DFT results

| compound | symmetry | system | method | remark | result |
|---|---|---|---|---|---|
| amorphous WO₃, OH coverage 4.1 nm⁻² (native WOx model) | - | reaction O-H* + Ru(PhEt)(Et-chd) → O-Ru(PhEt)(Et-chd·H)* (Ru(PhEt)(Et-chd) = (1-ethyl-1,4-cyclohexadiene)(ethylbenzene)ruthenium), 1.46 nm² supercell | r2SCAN+rVV10 | not checked against measurements; one patch of a glass that a learned potential made | E(adsorbed products) − E(separated reactants) -1.60 eV |
| the aqueous equilibrium [Ge(HPO4)(OH)3]⁻ + H2O ⇌ [Ge(HPO4)(OH)4]²⁻ + H⁺ | - | ligand, in any protonation state: phosphate | PBE0-D3(BJ)/SMD//B3LYP-D4 with 12 explicit outer waters | the same calculation in ωB97M-V/SMD missed its lab check; the method's mean absolute error on like measurements is 2.2 log units | acid dissociation constant (pKa) at 25 °C 6.8 |
| Si(100)-(2×1) with 0.5 ML OH and 0.5 ML H, one of each per dimer, every OH on the same side of the dimer row | - | reaction O-H* + Hf(NEtMe)4 → O-Hf(NEtMe)3* + HNEtMe (first ligand exchange), 1.18 nm² surface cell | rev-vdW-DF2//r2SCAN+rVV10 | not checked against measurements | energy change on going from the separated reactants to the separated products -1.55 eV; energy of the separated products relative to the separated reactants, at the best site found -1.67 eV; energy of reaction from isolated reactants to adsorbed products, before any product desorbs -2.13 eV; energy needed to release the adsorbed product into the gas phase 0.58 eV |
| B-substituted wurtzite GaN (16.7% cation-site substitution) | - | (0001) film, -2% epitaxial strain, one Ga₄₀B₈N₄₈ SQS supercell | LDA | not checked against measurements | ε_11^S (static, ⊥ c) 9.36; static dielectric tensor component ε_33 at fixed strain 11.68 |
| single-layer CuInP₂S₆ with the CuInP₂S₆ structure | - | biaxial strain ε = +2%, optimized from a polar starting geometry, P↑ | r²SCAN | not checked against measurements | lattice parameter 6.237 angstrom; thickness between the outermost atomic planes 3.34 angstrom; vertical 2D polarization (up is positive) 4.550 pC/m; electrostatic potential difference (top vacuum minus bottom vacuum) 0.514 V; mean in-plane 2D stress (positive if tensile) 1.68 N/m |
| gas-phase reaction SiH3I → SiH2 + HI | - | - | ωB97M-V//PBE0-D3(BJ) | not checked against measurements; the saddle lies below the separated products | enthalpy of activation at 298 K (one step) 277.3 kJ mol⁻¹; one-step free-energy barrier, ΔG‡, at T = 298 K and p = 1 bar 269 kJ mol⁻¹; one-step free-energy barrier, ΔG‡, at T = 500 K and p = 1 bar 263 kJ mol⁻¹; one-step free-energy barrier, ΔG‡, at T = 700 K and p = 1 bar 257 kJ mol⁻¹ |
| free pair of neutral lithium and bismuth atoms | - | lowest electronic state found, relative to the separated-atom limit | scalar-relativistic ωB97M-V | not checked against measurements | potential energy of interaction with the atoms 0.125 Å apart 10162.7 eV; potential energy of interaction with the atoms 0.15 Å apart 7208.9 eV; potential energy of interaction with the atoms 0.2 Å apart 4023.6 eV; potential energy of interaction with the atoms 0.25 Å apart 2505.2 eV; potential energy of interaction with the atoms 0.3 Å apart 1666.5 eV; potential energy of interaction with the atoms 0.35 Å apart 1148.4 eV |
| F-covered SiO₂(0001) (α-quartz, 9.7 F/nm²) | - | etch step (*O)SiF3 + HF(g) + HF(g) → *OH + HF(g) + SiF4(g) (HF breaking the last Si-O back bond, with a second HF as the proton's relay; once the site has reacted with 1 HF), 1.44 nm² surface cell | r2SCAN+rVV10 | the saddle covers only a later part of the step | change in surface-normal dipole per cell at the TS vs. the pre-reaction surface (outward positive) -0.15 e Å |
| amorphous phase of InGaZnO₄ (3 K/ps quench) | - | Zn atom (bonded to 3 O; to 4 O without the defect; 3.22 Å from the defect) at interstitial H (charge -1; as a hydroxyl; nearest metals Ga at 2.4 Å, Ga at 2.5 Å, Zn at 2.5 Å, Ga at 2.8 Å and In at 2.8 Å) | r²SCAN | not checked against measurements; a learned potential made the glass; the structure isn't a minimum in HSE06; metals trap two of the electrons, and in HSE06 such forms are almost never as stable as charge +1; includes a lasting rearrangement of the glass; without the cell's charged background, about 0.2 eV higher per unit of positive charge; with the core hole its sign may differ | initial-state zinc 1s core-electron binding energy minus its mean value in the film without defects 0.97 eV; initial-state zinc 1s core-electron binding energy minus that of the same atom without the defect 0.90 eV |
| hexagonal ZnO (P63mc) in which Al substitutes for 1.39% of the Zn (dopant concentration 5.9×10²⁰ cm⁻³) | - | periodically doped with neutral impurities, r2SCAN cell parameters from before doping, excluding SOC | LAK on r2SCAN geometries | the same calculation in HSE06 missed its lab check | Burstein–Moss shift ΔE_BM (undoped host, rigid bands, same electron concentration) 0.923 eV; rigid-band electron optical effective mass of the undoped host at equal carrier density 0.398 mₑ; unscreened plasma frequency ħω_p (rigid-band model of the undoped host, same electron density) 1.43 eV |
| Pb₅Rh₄ | Fmmm, No. 69 | r2SCAN-relaxed structure, a < b < c | HSE | - | average Fermi velocity 5.78 ×10⁵ m/s |
| rhodium aluminide | Pm-3m, No. 221 | C bound to the Al vacancy, carbon with 1 Al and 4 Rh in its coordination shell | PBEsol on rescaled r2SCAN geometries | not checked against measurements | binding energy of interstitial carbon to the vacancy excluding ZPE (positive for attraction) 0.67 eV; C–vacancy binding energy (relative to interstitial C, positive for attraction, with r2SCAN ZPE correction) 0.69 eV |